Relaxed structures from a DFT study of a Ge vacancy near the interface of HfO2/SiO2 on Si0.75Ge0.25(001) strained to Si

They can include metastable forms and reference structures, such as a clean host or a free molecule. Learned potentials proposed many of the starting structures, and made any amorphous part.

A periodic cell (Ge21H4Hf33O130Si100, charge +2), relaxed in r2SCAN:
288
Lattice="10.8885 0 0 0 10.8885 0 1.0626 -0.3853 38.1647" pbc="T T T"
Si 3.925 9.667 0.146
Si 4.276 4.05 0.183
Si 2.089 7.296 0.161
O 8.282 8.189 0.151
Si 9.506 9.265 0.172
Si 7.159 7.043 0.32
O 2.823 3.319 0.361
Si 7.576 1.822 0.494
Si 1.629 2.228 0.553
Si 9.21 3.628 0.604
Si 3.817 6.143 1.22
Ge 5.405 8.219 1.433
Ge 2.744 0.272 1.539
Si 0.267 8.108 1.482
Si 8.56 0.053 1.625
Si 5.72 2.785 1.612
Ge 8.2 5.446 1.701
Ge 0.119 3.151 2.217
Si 4.287 1.424 2.918
Si 9.81 6.718 2.889
Si 1.486 9.582 2.908
Ge 6.996 9.566 2.932
Si 6.911 4.095 3.146
Si 9.776 1.342 3.2
Si 4.321 6.833 3.277
Si 0.143 5.096 4.105
Ge 8.398 8.078 4.322
Si 5.538 -0.021 4.352
Ge 2.891 2.707 4.379
Si 8.273 2.655 4.444
Si 2.81 8.218 4.353
Si 0.221 10.822 4.465
Si 5.657 5.433 4.559
Si 1.494 6.61 5.519
Si 6.917 1.278 5.729
Si 9.692 4.01 5.747
Si 9.706 9.469 5.734
Si 1.559 1.324 5.797
Si 4.205 4.075 5.777
Si 7.042 6.796 5.837
Si 4.221 9.499 5.767
Ge 11.029 7.97 7.021
Ge 8.322 -0.066 7.124
Ge 5.561 2.624 7.13
Ge 2.842 5.439 7.127
Si 2.928 -0.019 7.174
Si 11.056 2.674 7.152
Si 8.396 5.407 7.154
Si 5.623 8.15 7.151
Ge 1.506 9.438 8.447
Si 9.692 1.31 8.506
Si 1.498 4.054 8.527
Ge 6.956 4.056 8.499
Si 4.265 6.773 8.507
Si 4.236 1.316 8.589
Si 9.694 6.736 8.569
Si 6.965 9.486 8.551
Si 5.653 -0.025 9.931
Ge 8.315 2.634 9.938
Si 2.897 2.746 9.895
Si 5.585 5.404 9.91
Si 11.058 5.395 9.938
Ge 2.918 8.116 9.93
Si 8.325 8.122 9.918
Si 10.991 10.785 9.855
Si 1.505 1.309 11.086
Si 4.269 4.059 11.342
Si 9.655 4.062 11.264
Si 1.523 6.753 11.31
Si 6.942 6.765 11.255
Si 4.322 9.505 11.265
Si 9.652 9.48 11.33
Si 6.959 1.291 11.391
Ge 2.911 0.05 12.502
Ge 11.01 2.577 12.518
Ge 8.286 5.415 12.692
Si 2.94 5.482 12.691
Ge 5.641 8.124 12.732
Si 11.057 8.125 12.667
Si 8.298 -0.087 12.783
Si 5.62 2.683 12.756
Ge 1.519 4.007 13.846
Si 1.602 9.537 13.866
Si 4.245 1.278 14.062
Si 9.725 1.255 14.052
Si 9.707 6.793 14.059
Si 6.94 4.045 14.163
Si 4.193 6.856 14.177
Ge 6.995 9.46 14.328
Si 2.601 2.459 15.228
Si 10.887 5.151 15.215
Si 0.506 0.12 15.303
Si 8.672 2.904 15.325
Si 3.216 8.721 15.354
Si 5.021 10.368 15.387
Si 5.799 5.708 15.458
Si 8.232 7.778 15.631
O 1.528 1.327 15.709
O 9.783 4.042 15.759
O 7.038 6.695 15.849
H 0.784 5.76 16.306
O 3.025 3.274 16.554
O 8.155 2.13 16.657
O 11.158 10.194 16.7
H 5.277 -0.085 16.788
O 2.442 8.611 16.815
O 5.074 5.39 16.872
O 8.877 8.024 17.11
Si 1.248 9.323 17.695
O 6.467 3.535 17.981
Si 2.571 3.338 18.117
O 10.014 5.864 18.129
Si 7.837 2.684 18.158
O 1.049 3.94 18.213
Si 5.3 4.617 18.278
Si 9.764 7.448 18.367
O 11.196 8.2 18.367
O 9.213 3.429 18.623
O 2.66 1.85 18.706
O 3.814 4.167 18.776
Si 10.486 4.452 18.807
O 1.936 10.231 18.832
O 7.401 1.489 19.122
O 5.942 5.533 19.441
Si 2.051 0.726 19.686
O 8.986 7.697 19.786
O 11.443 1.255 20.046
O 6.654 10.053 20.136
Si 7.515 0.528 20.411
O 10.712 4.709 20.369
O 9.116 0.251 20.565
O 2.922 0.551 21.025
Si 6.388 5.17 20.965
Si 10.372 1.016 21.21
O 7.833 4.511 21.221
Si 9.196 7.972 21.383
Hf 5.995 8.789 21.483
O 5.287 4.138 21.595
O 6.387 6.646 21.657
O 10.379 8.932 21.708
O 7.075 1.196 21.803
O 3.258 5.74 21.824
O 10.02 2.403 22.05
Hf 9.711 4.446 21.995
O 4.145 8.216 22.034
O 9.322 6.564 22.236
O 7.862 8.56 22.211
O 2.857 3.125 22.323
O 1.549 7.677 22.307
Si 3.894 4.348 22.357
O 11.012 0.258 22.494
Si 3.014 7.168 22.528
O 5.38 10.274 22.734
Hf 3.151 1.019 22.943
O 11.291 4.798 23.298
Hf 0.689 9.215 23.271
O 2.576 9.943 23.444
Hf 7.582 6.627 23.492
Hf 6.576 0.842 23.694
O 4.902 1.952 23.74
O 1.586 1.796 23.881
O 3.844 4.584 24.014
O 6.471 4.998 23.986
Hf 10.432 1.524 24.116
O 8.86 4.849 24.104
O 8.407 1.973 24.167
O 3.347 7.195 24.203
O 5.88 7.606 24.19
Hf 1.844 3.814 24.326
Hf 4.434 9.184 24.285
O 11.457 7.816 24.812
Hf 10.431 6.018 24.889
O 8.728 7.436 24.948
O 10.64 10.592 24.899
O 6.223 10.137 25.044
Hf 5.042 5.915 25.147
O 3.718 0.327 25.21
Hf 7.503 3.596 25.179
O 11.001 3.061 25.416
O 1.38 5.469 25.618
O 6.579 1.663 25.706
Hf 4.539 2.198 25.872
O 2.711 3.001 26.056
O 5.586 4.004 26.106
Hf 2.153 7.309 26.158
O 3.715 8.763 26.184
O 6.698 6.268 26.497
O 3.757 6.018 26.665
O 8.609 9.755 26.68
O 9.791 5.982 26.768
Hf 6.834 -0.249 26.902
Hf 8.303 7.575 26.943
Hf 10.526 10.411 26.949
O 1.457 0.772 27.026
O 1.285 9.116 27.021
O 7.993 3.748 27.073
Hf 3.026 10.471 27.055
O 9.927 1.442 27.197
Hf 0.942 2.712 27.309
O 4.676 0.904 27.517
O 6.484 8.828 27.717
Hf 6.511 4.913 28.07
O 1.933 6.891 28.219
O 9.988 7.938 28.171
O 7.259 1.116 28.358
O 10.391 3.9 28.371
Hf 8.872 2.485 28.53
O 2.241 3.794 28.479
Hf 3.388 5.476 28.642
O 4.901 3.676 28.657
O 8.04 6.158 28.719
Hf 9.973 5.854 28.901
O 5.225 6.408 29.012
O 2.792 9.707 29.011
O 10.635 10.325 29.047
Hf 0.859 8.514 29.12
Hf 5.587 1.849 29.368
O 0.951 1.863 29.545
Hf 5.753 8.361 29.544
O 7.304 3.454 29.569
O 5.371 10.495 29.842
O 3.715 1.499 30.102
O 11.073 6.96 30.282
O 9.285 1.867 30.436
Hf 2.376 2.993 30.358
O 2.894 5.146 30.536
O 7.386 8.256 30.509
Hf 10.92 0.492 30.747
Hf 3.545 10.362 30.703
O 9.565 4.652 30.922
O 1.023 9.376 31.035
O 4.392 8.49 31.065
O 5.89 2.439 31.412
Hf 7.954 3.225 31.538
O 1.097 3.707 31.836
O 1.937 0.867 31.876
Si 10.612 4.515 32.132
Si 7.731 8.434 32.075
O 3.563 3.414 32.206
O 7.078 4.919 32.184
O 9.197 7.883 32.349
Hf 11.194 7.881 32.264
O 9.911 0.061 32.436
O 2.417 7.229 32.431
O 7.469 9.97 32.496
Hf 2.556 5.205 32.598
Si 4.861 2.598 32.666
O 7.874 1.725 32.84
O 11.259 5.837 32.79
O 6.523 7.597 32.881
O 3.24 9.86 32.938
Si 8.448 0.245 33.086
O 4.26 1.164 33.145
O 4.747 5.952 33.087
Hf 4.091 7.977 33.096
Si 2.761 0.493 33.249
Si 6.397 5.942 33.191
O 9.82 3.603 33.259
O 5.494 3.332 33.99
O 11.259 8.723 34.082
O 2.02 0.81 34.644
O 2.472 5.172 34.586
O 7.244 5.835 34.594
O 8.349 0.052 34.722
Si 10.047 3.458 34.899
O 3.461 7.61 34.967
O 11.576 2.944 35.281
O 9.31 7.476 35.39
O 8.883 2.506 35.47
Si 5.213 2.791 35.5
O 9.679 4.922 35.475
Si 10.815 8.13 35.492
O 3.592 2.572 35.609
Si 8.526 6.071 35.556
Si 2.488 6.449 35.558
Si 7.89 1.24 35.703
O 6.275 1.553 35.658
Si 2.032 2.062 35.694
O 11.875 6.977 35.91
O 5.616 3.786 36.743
O 10.85 9.202 36.764
O 7.852 6.031 37.048
O 2.964 5.933 37.054
O 8.183 0.79 37.233
H 5.76 9.843 37.176
O 1.902 1.635 37.283
H 10.894 3.642 37.491
O 3.779 8.32 37.772

A periodic cell (Ge21H4Hf33O130Si100, charge +2), relaxed in r2SCAN:
288
Lattice="10.8885 0 0 0 10.8885 0 1.0626 -0.3853 38.1647" pbc="T T T"
O 2.911 2.794 0.148
O 8.277 8.258 0.145
Si 4.068 3.934 0.242
Si 9.486 9.338 0.181
Si 4.052 9.459 0.246
Si 2.007 7.084 0.289
Si 1.588 1.905 0.415
Si 7.234 7.053 0.396
Si 7.559 1.882 0.472
Si 9.216 3.663 0.518
Ge 2.798 0.119 1.542
Si 0.254 8.172 1.507
Si 8.577 0.142 1.639
Si 5.719 2.84 1.604
Ge 5.598 8.26 1.612
Si 3.042 5.552 1.703
Ge 8.353 5.447 1.79
Ge 0.133 3.023 1.964
Si 4.287 1.438 2.889
Ge 7.054 9.674 2.915
Si 9.862 6.839 2.973
Si 1.527 9.553 2.959
Si 6.933 4.134 3.146
Si 4.375 6.861 3.081
Si 9.826 1.374 3.188
Si 1.548 4.553 3.272
Si 2.87 8.155 4.317
Si 5.566 0.032 4.357
Si 8.315 2.699 4.423
Ge 2.902 2.817 4.353
Ge 8.42 8.178 4.351
Si 0.266 -0.03 4.469
Si 5.644 5.495 4.503
Si 1.462 6.511 5.317
Si 6.957 1.309 5.74
Si 4.235 9.511 5.734
Si 1.593 1.38 5.783
Si 4.293 4.085 5.777
Si 7.03 6.848 5.796
Si 9.764 9.507 5.757
Si 9.564 3.942 5.945
Ge 2.83 5.426 7.05
Ge 0.194 7.936 6.958
Si 2.948 0.014 7.137
Ge 8.35 -0.045 7.134
Ge 5.61 2.667 7.134
Si 5.627 8.182 7.136
Si 11.087 2.685 7.186
Si 8.374 5.506 7.17
Ge 1.56 9.425 8.407
Si 9.713 1.292 8.542
Si 1.536 4.074 8.529
Ge 7.002 4.055 8.512
Si 4.268 6.773 8.457
Si 6.99 9.491 8.546
Si 4.279 1.321 8.571
Si 9.745 6.766 8.569
Si 11.031 10.761 9.845
Si 5.682 -0.01 9.922
Si 2.935 2.745 9.881
Si 5.596 5.43 9.895
Si 11.087 5.402 9.938
Ge 2.954 8.118 9.913
Si 8.359 8.14 9.916
Ge 8.355 2.657 9.954
Si 1.539 1.306 11.072
Si 6.968 6.773 11.242
Si 4.301 4.061 11.33
Si 9.697 4.07 11.279
Si 1.556 6.763 11.302
Si 4.359 9.507 11.255
Si 9.686 9.481 11.338
Si 6.988 1.296 11.39
Ge 2.943 0.055 12.495
Ge 11.046 2.572 12.52
Ge 8.309 5.421 12.692
Si 2.967 5.487 12.682
Ge 5.668 8.135 12.73
Si 11.086 8.124 12.671
Si 8.328 -0.079 12.78
Si 5.65 2.692 12.757
Ge 1.55 4.013 13.841
Si 1.63 9.545 13.861
Si 4.273 1.283 14.058
Si 9.75 1.259 14.054
Si 9.73 6.797 14.063
Si 6.966 4.052 14.166
Si 4.219 6.862 14.171
Ge 7.026 9.466 14.327
Si 2.623 2.464 15.232
Si 10.91 5.151 15.216
Si 0.529 0.122 15.301
Si 8.696 2.904 15.333
Si 3.24 8.73 15.354
Si 5.05 10.375 15.386
Si 5.82 5.715 15.462
Si 8.255 7.786 15.635
O 1.548 1.332 15.702
O 9.811 4.04 15.76
O 7.057 6.706 15.849
H 0.809 5.759 16.306
O 3.036 3.275 16.561
O 8.171 2.133 16.663
O 11.181 10.196 16.696
H 5.311 -0.082 16.787
O 2.465 8.62 16.814
O 5.089 5.399 16.873
O 8.897 8.033 17.114
Si 1.268 9.328 17.697
O 6.478 3.541 17.973
Si 2.578 3.344 18.126
O 10.028 5.871 18.131
Si 7.846 2.689 18.165
O 1.058 3.95 18.22
Si 5.312 4.622 18.28
Si 9.781 7.455 18.374
O 11.216 8.204 18.366
O 9.221 3.437 18.624
O 2.662 1.858 18.718
O 3.825 4.173 18.775
Si 10.494 4.46 18.816
O 1.95 10.239 18.834
O 7.404 1.501 19.134
O 5.952 5.534 19.445
Si 2.053 0.731 19.698
O 9.001 7.708 19.788
O 11.44 1.251 20.05
O 6.644 10.065 20.147
Si 7.509 0.539 20.426
O 10.712 4.716 20.377
O 9.109 0.259 20.579
O 2.92 0.557 21.037
Si 6.385 5.176 20.975
Si 10.369 1.022 21.22
O 7.829 4.516 21.231
Si 9.195 7.981 21.39
Hf 5.986 8.799 21.496
O 5.278 4.148 21.601
O 6.381 6.654 21.66
O 10.373 8.943 21.721
O 7.066 1.205 21.817
O 3.248 5.748 21.832
Hf 9.708 4.454 22.006
O 4.134 8.224 22.033
O 10.018 2.411 22.055
O 9.316 6.572 22.241
O 7.857 8.567 22.212
O 2.851 3.131 22.331
O 1.54 7.685 22.32
Si 3.885 4.357 22.365
O 11.011 0.268 22.505
Si 3.007 7.177 22.537
O 5.375 10.28 22.751
Hf 3.143 1.028 22.958
O 11.285 4.806 23.31
Hf 0.683 9.224 23.286
Hf 7.574 6.637 23.499
O 2.571 9.95 23.455
Hf 6.569 0.849 23.712
O 4.894 1.956 23.756
O 1.579 1.807 23.893
O 3.833 4.593 24.021
O 6.463 5.01 23.991
Hf 10.425 1.534 24.127
O 8.852 4.859 24.111
O 8.399 1.983 24.175
O 3.341 7.206 24.213
O 5.871 7.619 24.192
Hf 1.837 3.823 24.342
Hf 4.425 9.194 24.303
O 11.45 7.826 24.827
Hf 10.421 6.028 24.901
O 10.631 10.603 24.91
O 8.719 7.448 24.954
O 6.206 10.148 25.067
O 3.702 0.336 25.227
Hf 7.494 3.606 25.186
Hf 5.03 5.926 25.153
O 10.991 3.068 25.427
O 1.37 5.477 25.632
O 6.572 1.673 25.72
Hf 4.531 2.203 25.892
O 2.703 3.01 26.071
O 5.577 4.014 26.106
Hf 2.143 7.316 26.177
O 3.703 8.771 26.2
O 6.684 6.28 26.497
O 3.748 6.024 26.678
O 8.594 9.77 26.692
O 9.779 5.994 26.776
Hf 6.814 -0.242 26.93
O 1.445 0.779 27.037
Hf 8.289 7.588 26.951
O 1.27 9.123 27.039
Hf 10.512 10.423 26.963
O 7.982 3.759 27.082
Hf 3.011 10.477 27.074
O 9.914 1.455 27.214
Hf 0.927 2.719 27.325
O 4.673 0.9 27.531
O 6.485 8.825 27.739
Hf 6.495 4.922 28.065
O 1.92 6.896 28.237
O 9.969 7.948 28.186
O 7.249 1.133 28.372
O 10.378 3.914 28.379
Hf 8.86 2.498 28.55
O 2.229 3.793 28.497
O 4.89 3.672 28.64
Hf 3.368 5.478 28.659
O 8.018 6.172 28.719
Hf 9.95 5.862 28.913
O 5.21 6.4 29.023
O 2.77 9.711 29.035
Hf 0.832 8.521 29.14
O 10.612 10.336 29.057
Hf 5.579 1.876 29.382
O 0.922 1.868 29.547
O 7.282 3.471 29.583
Hf 5.751 8.342 29.566
O 5.379 10.487 29.847
O 3.713 1.505 30.101
O 11.054 6.958 30.295
Hf 2.354 2.981 30.375
O 9.263 1.885 30.454
O 7.37 8.22 30.549
O 2.893 5.133 30.556
Hf 3.568 10.36 30.703
Hf 10.891 0.499 30.763
O 9.528 4.674 30.913
O 4.391 8.477 31.083
O 0.953 9.377 31.057
O 5.846 2.503 31.431
Hf 7.919 3.25 31.559
O 1.932 0.869 31.835
O 1.055 3.707 31.829
Si 10.573 4.52 32.122
Si 7.706 8.428 32.113
O 3.503 3.403 32.251
O 7.082 4.935 32.272
Hf 11.162 7.88 32.287
O 9.17 7.878 32.391
O 9.877 0.1 32.466
O 2.389 7.229 32.451
O 7.448 9.974 32.497
Hf 2.507 5.201 32.617
Si 4.825 2.618 32.7
O 7.81 1.733 32.833
O 11.226 5.83 32.796
O 6.504 7.607 32.94
O 3.222 9.857 32.916
Si 8.402 0.264 33.096
O 4.249 1.156 33.133
O 4.728 5.958 33.131
Hf 4.058 7.968 33.13
Si 2.746 0.49 33.211
O 9.766 3.599 33.233
Si 6.376 5.956 33.267
O 5.43 3.351 34.039
O 11.226 8.725 34.101
O 1.954 0.787 34.568
O 2.426 5.192 34.598
O 8.254 0.089 34.732
O 7.192 5.866 34.694
Si 9.989 3.459 34.877
O 3.427 7.613 35.013
O 11.506 2.911 35.254
O 9.664 4.937 35.438
O 9.277 7.494 35.445
O 8.801 2.545 35.458
Si 10.787 8.147 35.519
Si 1.953 2.007 35.641
O 3.489 2.577 35.579
Si 5.112 2.842 35.559
Si 8.512 6.077 35.614
Si 2.447 6.448 35.601
Si 7.812 1.279 35.718
O 6.204 1.625 35.739
O 11.837 6.992 35.942
O 5.442 3.859 36.817
O 10.853 9.244 36.772
O 2.863 5.864 37.086
O 7.93 5.977 37.148
O 8.161 0.81 37.233
O 1.805 1.422 37.171
H 5.759 9.644 37.203
H 10.842 3.744 37.403
O 4.022 7.944 37.997

A periodic cell (Ge21H4Hf33O130Si100, charge +2), relaxed in r2SCAN:
288
Lattice="10.8885 0 0 0 10.8885 0 1.0626 -0.3853 38.1647" pbc="T T T"
Si 3.935 3.5 0.186
Si 1.976 7.451 0.152
O 8.211 8.244 0.153
Si 9.433 9.322 0.168
Si 3.971 9.69 0.216
Si 7.13 7.052 0.34
Si 7.577 1.832 0.49
Si 1.832 2.227 0.453
Si 9.248 3.637 0.588
O 3.595 4.864 1.013
Si 0.187 8.208 1.491
Ge 5.459 8.286 1.525
Si 8.591 0.117 1.643
Ge 2.764 0.275 1.596
Si 5.682 2.694 1.611
Si 3.371 6.317 1.605
Ge 8.219 5.455 1.682
Ge 0.25 3.2 2.13
Si 9.803 6.746 2.894
Si 1.475 9.615 2.939
Ge 7.026 9.638 2.932
Si 4.314 1.386 3.003
Si 6.87 4.116 3.085
Si 9.855 1.423 3.164
Si 4.44 7.036 3.399
Si 0.199 5.156 4.093
Ge 8.409 8.129 4.327
Si 5.593 -0.01 4.422
Ge 2.929 2.73 4.413
Si 8.298 2.714 4.392
Si 2.817 8.314 4.431
Si 0.229 -0.009 4.482
Si 5.682 5.455 4.564
Si 1.519 6.666 5.544
Si 6.968 1.339 5.733
Si 9.719 4.061 5.721
Si 9.72 9.512 5.745
Si 1.578 1.363 5.823
Si 4.227 4.12 5.796
Si 7.065 6.829 5.842
Si 4.241 9.563 5.839
Ge 11.05 8.025 7.039
Ge 8.347 -0.021 7.14
Ge 5.601 2.675 7.139
Ge 2.862 5.482 7.145
Si 2.951 0.048 7.224
Si 11.065 2.72 7.154
Si 8.432 5.452 7.154
Si 5.641 8.174 7.176
Si 9.715 1.352 8.522
Si 1.511 4.096 8.536
Ge 6.991 4.106 8.511
Si 4.285 6.806 8.534
Ge 1.529 9.484 8.472
Si 4.272 1.379 8.614
Si 9.717 6.783 8.582
Si 6.985 9.527 8.56
Si 11.012 -0.059 9.876
Si 5.674 0.013 9.947
Si 2.917 2.797 9.912
Si 5.612 5.441 9.929
Si 11.077 5.437 9.95
Si 8.344 8.164 9.93
Ge 8.335 2.674 9.952
Ge 2.938 8.154 9.951
Si 1.53 1.352 11.101
Si 9.676 4.102 11.278
Si 1.541 6.789 11.328
Si 6.963 6.807 11.271
Si 4.343 9.544 11.282
Si 9.67 9.52 11.346
Si 6.979 1.329 11.405
Si 4.289 4.1 11.361
Ge 2.932 0.089 12.516
Ge 11.029 2.616 12.531
Si 2.957 5.519 12.709
Ge 8.306 5.453 12.705
Ge 5.66 8.161 12.749
Si 11.072 8.16 12.682
Si 8.314 -0.051 12.8
Si 5.637 2.716 12.771
Ge 1.537 4.042 13.864
Si 1.621 9.572 13.875
Si 4.264 1.312 14.08
Si 9.744 1.29 14.064
Si 9.725 6.827 14.077
Si 6.958 4.08 14.172
Si 4.211 6.891 14.193
Ge 7.009 9.497 14.347
Si 2.614 2.488 15.243
Si 10.902 5.184 15.233
Si 0.521 0.148 15.312
Si 8.688 2.937 15.336
Si 3.231 8.752 15.366
Si 5.034 10.401 15.408
Si 5.814 5.736 15.471
Si 8.243 7.809 15.646
O 1.542 1.354 15.724
O 9.798 4.073 15.776
O 7.048 6.727 15.864
H 0.798 5.791 16.326
O 3.034 3.299 16.572
O 8.16 2.157 16.661
O 11.166 10.215 16.705
H 5.288 -0.05 16.809
O 2.447 8.628 16.822
O 5.091 5.404 16.883
O 8.885 8.05 17.127
Si 1.253 9.341 17.7
O 6.459 3.532 18.004
Si 2.572 3.36 18.133
O 10.02 5.883 18.143
Si 7.839 2.694 18.167
O 1.049 3.957 18.225
Si 5.303 4.628 18.29
Si 9.77 7.467 18.381
O 11.201 8.222 18.379
O 9.21 3.448 18.633
O 2.664 1.873 18.724
O 3.814 4.193 18.79
Si 10.485 4.468 18.818
O 1.947 10.249 18.834
O 7.42 1.485 19.122
O 5.95 5.541 19.453
Si 2.055 0.74 19.694
O 8.989 7.708 19.799
O 11.443 1.26 20.05
O 6.656 10.053 20.14
Si 7.519 0.528 20.416
O 10.71 4.717 20.381
O 9.118 0.247 20.581
O 2.924 0.555 21.032
Si 6.385 5.167 20.977
Si 10.376 1.015 21.218
O 7.829 4.507 21.234
Si 9.19 7.972 21.398
Hf 5.993 8.787 21.483
O 5.282 4.135 21.601
O 6.382 6.642 21.672
O 10.37 8.932 21.73
O 7.07 1.197 21.805
O 3.253 5.735 21.834
Hf 9.708 4.444 22.006
O 10.021 2.4 22.06
O 4.146 8.21 22.053
O 9.315 6.562 22.247
O 7.854 8.558 22.222
O 2.85 3.121 22.331
O 1.548 7.675 22.314
Si 3.889 4.343 22.365
O 11.024 0.259 22.498
Si 3.011 7.162 22.539
O 5.381 10.266 22.737
Hf 3.145 1.014 22.951
O 11.288 4.795 23.31
Hf 0.688 9.211 23.283
Hf 7.574 6.619 23.504
O 2.576 9.938 23.451
Hf 6.573 0.836 23.696
O 4.897 1.943 23.745
O 1.585 1.792 23.895
O 3.839 4.576 24.023
O 6.466 4.989 23.997
Hf 10.43 1.52 24.122
O 8.855 4.842 24.113
O 8.403 1.966 24.173
O 3.341 7.185 24.215
O 5.875 7.595 24.21
Hf 1.841 3.809 24.338
Hf 4.433 9.175 24.291
O 11.454 7.807 24.821
Hf 10.425 6.011 24.899
O 10.634 10.585 24.9
O 8.723 7.428 24.959
O 6.221 10.13 25.047
O 3.715 0.319 25.218
Hf 7.499 3.588 25.188
Hf 5.036 5.904 25.16
O 10.994 3.054 25.425
O 1.374 5.46 25.632
O 6.574 1.654 25.711
Hf 4.534 2.188 25.879
O 2.707 2.994 26.068
O 5.581 3.992 26.116
Hf 2.151 7.299 26.168
O 3.711 8.755 26.191
O 6.693 6.254 26.508
O 3.752 6.005 26.681
O 8.605 9.742 26.687
O 9.781 5.968 26.777
Hf 6.831 -0.261 26.905
Hf 10.523 10.401 26.95
O 1.45 0.761 27.026
Hf 8.296 7.561 26.952
O 1.278 9.103 27.027
O 7.986 3.735 27.085
Hf 3.02 10.461 27.061
O 9.919 1.431 27.202
Hf 0.935 2.702 27.318
O 4.669 0.894 27.525
O 6.48 8.815 27.721
Hf 6.502 4.898 28.079
O 1.931 6.882 28.231
O 9.977 7.919 28.184
O 7.252 1.102 28.362
O 10.382 3.886 28.378
Hf 8.864 2.47 28.538
O 2.231 3.785 28.492
O 4.891 3.664 28.666
Hf 3.379 5.465 28.662
O 8.028 6.143 28.731
Hf 9.959 5.835 28.911
O 5.218 6.393 29.024
O 2.779 9.698 29.018
O 10.626 10.309 29.044
Hf 0.846 8.495 29.126
Hf 5.578 1.837 29.37
O 0.938 1.85 29.542
Hf 5.751 8.345 29.548
O 7.293 3.434 29.581
O 5.367 10.48 29.845
O 3.706 1.487 30.106
O 11.065 6.935 30.289
O 9.277 1.849 30.443
Hf 2.36 2.975 30.368
O 7.381 8.238 30.516
O 2.881 5.125 30.557
Hf 10.908 0.471 30.744
Hf 3.544 10.348 30.702
O 9.55 4.633 30.927
O 0.999 9.35 31.039
O 4.384 8.469 31.063
O 5.876 2.41 31.42
Hf 7.942 3.196 31.551
O 1.917 0.844 31.862
O 1.079 3.679 31.854
Si 10.595 4.495 32.139
Si 7.719 8.399 32.085
O 3.545 3.39 32.22
O 7.059 4.883 32.206
Hf 11.18 7.855 32.269
O 9.9 0.024 32.427
O 2.404 7.199 32.437
O 9.181 7.84 32.359
O 7.458 9.932 32.518
Hf 2.54 5.177 32.626
Si 4.84 2.562 32.666
O 7.864 1.684 32.841
O 11.247 5.811 32.805
O 6.505 7.561 32.882
O 3.213 9.827 32.921
Si 8.446 0.208 33.09
O 4.228 1.127 33.136
O 4.727 5.921 33.106
Hf 4.08 7.951 33.09
Si 2.725 0.453 33.238
Si 6.378 5.911 33.208
O 9.785 3.588 33.259
O 5.481 3.279 33.999
O 11.235 8.704 34.084
O 1.949 0.739 34.621
O 2.459 5.172 34.624
O 7.217 5.813 34.615
O 8.376 0.019 34.729
Si 9.999 3.434 34.9
O 3.448 7.617 34.967
O 11.522 2.888 35.274
O 9.291 7.454 35.401
O 3.53 2.496 35.508
O 8.816 2.499 35.457
Si 5.158 2.672 35.473
O 9.649 4.899 35.489
Si 10.789 8.125 35.499
O 6.245 1.451 35.611
Si 8.499 6.055 35.578
Si 2.479 6.463 35.578
Si 7.871 1.199 35.696
Si 1.977 1.997 35.663
O 11.864 6.99 35.932
O 5.429 3.547 36.83
O 10.808 9.215 36.757
O 2.964 6.01 37.098
O 7.82 6.035 37.069
O 8.173 0.786 37.235
O 1.938 1.612 37.266
H 5.83 9.882 37.27
H 10.874 3.666 37.453
O 3.814 8.394 37.772
